| Formula | Symmetry | Functional | Result | experiment |
|---|---|---|---|---|
| NbSiC2 | R3m | GGA-PBEsol | density of states within about 0.2 eV of the Fermi level 0.465 states/eV per atom; mean Fermi velocity 3.423 10⁵ m/s | - |
| LuAP | I4/mcm | GGA-PBE | density 8.386 g/cm³; mean distance to the nearest neighbour 1.949 Å; lattice constant a 5.194 Å; lattice constant c 7.339 Å; mean distance from the Lu site to its 4 nearest neighbours 2.269 Å | LuAlO3 (Pnma): density 8.4 g/cm³ (298 K, Ce-activated) |